Simulation summary

Calculations on Ir_Si in low quartz (SiO2) (overall spin moment 2 μB when the defect charge is -3, 1 μB when it is -4) with r2SCAN meta-GGA (remark: the spin is unsure; an unsure charge correction) yield a generalised configuration coordinate offset ΔQ between the -3 and -4 charge states of 2.34 amu^½ Å and a largest shift in atomic position between the relaxed -3 and -4 charge states of 0.17 Å.